DFT results

PtSe2, two-dimensional structure, two layers, parallel, Se over a deeper Se / PBE+D3(BJ) / ionisation energy 4.8 eV
WSeTe, two-dimensional structure, two layers, parallel, Se over a hollow / optB86b-vdW (remark: doubtful) / ionisation energy 4.1 eV